Zr3S4Se2 (space group P-3m1, #164), neutral Zr-site vacancy (next to 6 S), 36-atom simulation cell, with respect to the elemental phases
functional: r2SCAN+D3(BJ)
formation energy: 10.0 eV

Pb4SeTe3 (space group Pm), neutral Se-on-Te antisite (site 1 of 3), 32-atom cell, from the pure elements
functional: PET-MAD-S 1.6 (machine-learned potential)
formation energy: -0.2 eV

PtZrHfSe6 (space group P3m1, #156), neutral Pt-on-Se antisite (site 5 of 6), 36-atom simulation cell, with respect to the elemental phases
functional: r2SCAN+rVV10
formation energy: 1.9 eV

In4Ga4Se5Te3 (space group Pm), neutral Te-on-Se antisite (site 2 of 5), 32-atom cell, from the pure elements
functional: r2SCAN+D3(BJ)
formation energy: 0.5 eV

Pb7S3Se3Te (space group Cm, #8), neutral Te-on-Pb antisite (site 3 of 7), 42-atom simulation cell, with respect to the elemental phases
functional: PBEsol
remark: doubtful: it relaxed to a cell whose proportions differ from the given one's by over 8%
formation energy: 2.0 eV

Ba2BiNbO6 (space group R3), neutral Ba vacancy (site 1 of 2), 30-atom cell, from the pure elements
functional: LDA
remark: doubtful: it includes the strain energy of another functional's geometry
formation energy: 7.4 eV

Ir6WNb (space group P-6m2, #187), neutral Ir-site vacancy (site 2 of 2), 24-atom simulation cell, with respect to the elemental phases
functional: HSE06
remark: doubtful: it includes the strain energy of another functional's geometry
formation energy: 3.1 eV

MgRh2Si (space group Fm-3m), neutral Rh vacancy, 32-atom cell, from the pure elements
functional: AM05
remark: doubtful: it includes the strain energy of another functional's geometry
formation energy: 1.5 eV

Al2InNP2 (space group Imm2, #44), neutral P-site vacancy, 30-atom simulation cell, with respect to the elemental phases
functional: PBEsol
formation energy: 3.3 eV

Ge3Si3N8 (space group P3), neutral Li interstitial, 28-atom cell, from the pure elements
functional: LDA
remark: doubtful: it includes the strain energy of another functional's geometry
formation energy: 0.7 eV

Fe2Rb4S5 (space group P-1, #2), neutral Cu interstitial, 44-atom simulation cell, with respect to the elemental phases
functional: PBEsol
remark: not the ground state; doubtful
formation energy: -0.1 eV

Pb5Mg3S8 (space group Amm2, #38), neutral S-site vacancy (site 6 of 6), 32-atom simulation cell, with respect to the elemental phases
functional: LDA
remark: doubtful: it includes the strain energy of another functional's geometry
formation energy: 2.8 eV

MnCrSb2O8 (space group Cmmm, #65), neutral Cr-on-Sb antisite, 24-atom simulation cell, with respect to the elemental phases
functional: TM
remark: not the ground state; doubtful: it includes the strain energy of another functional's geometry
formation energy: -1.1 eV

Ti5HfC3N3 (space group P4mm, #99), neutral Hf-site vacancy, 48-atom simulation cell, with respect to the elemental phases
functional: MACE-MPA-0 (machine-learned potential)
formation energy: 6.1 eV

NaAsS2 (space group Cc, #9), neutral Na-site vacancy, 32-atom simulation cell, with respect to the elemental phases
functional: PBEsol
formation energy: 3.5 eV

Y6AsSb5 (space group C2/m, #12), neutral Sb-site vacancy (site 1 of 3), 36-atom simulation cell, with respect to the elemental phases
functional: r2SCAN
formation energy: 3.4 eV

Hf2N (space group Pnnm), neutral N interstitial, 24-atom cell, N-rich
functional: r2SCAN
remark: doubtful
formation energy: -3.3 eV

CrTl2AgCl6 (space group C2/m, #12), neutral Cl self-interstitial, 30-atom simulation cell, with respect to the elemental phases
functional: r2SCAN+rVV10
remark: doubtful: it includes the strain energy of another functional's geometry
formation energy: 0.7 eV

zirconium tungstate (ZrW2O8) (space group Pmn21, #31), neutral W-on-Zr antisite, 44-atom simulation cell, with respect to the elemental phases
functional: PBEsol
formation energy: 5.6 eV

Rh2NbTa5 (space group P-4m2, #115), neutral Ta-site vacancy (site 2 of 2), 32-atom simulation cell, with respect to the elemental phases
functional: r2SCAN
formation energy: 3.4 eV

MgZn2-type Na2K, neutral Na-on-K antisite, K-rich case, periodic cell with 36 atoms
functional: HSE06
remark: doubtful: it includes the strain energy of another functional's geometry
formation energy: 0.2 eV

silver monoiodide (AgI) (space group P63mc, #186), neutral Ag-site vacancy (site 2 of 2), I-rich case, periodic cell with 32 atoms
functional: rVV10
formation energy: -0.3 eV

FrZnAs (space group P63/mmc), neutral Zn vacancy, 24-atom cell, from the pure elements
functional: PBEsol
remark: doubtful
formation energy: 1.8 eV

CaIn2PbCl6 (space group R3), neutral Xe interstitial, 30-atom cell, from the pure elements
functional: PBEsol
formation energy: 0.6 eV